Computed values

According to transition-state theory on optB88-vdW//r2SCAN+rVV10 (no better than guessing on published processes), the initial uptake of tricarbonyl(trimethylenemethane)ruthenium after the inhibitor aniline (100 Pa; a layer with a one-molecule gap in each cell wherever it stays) on bare W(110) surface relative to amorphous SiO2 with 4.1 OH nm⁻² (gas-phase precursor at a pressure of 10 Pa) (remark: r2SCAN+rVV10 missed its lab check on sticking probabilities; first steps on ideal surfaces, not a film's selectivity; one patch of a glass that a learned potential made; the reference surface relaxed to a lower form; the slab has a lower form; this approach missed its lab check on selectivity; uptake on W(110) may be too high) has a log10(R_W(110)/R_SiO2) for uptake at 150 °C of 4.6.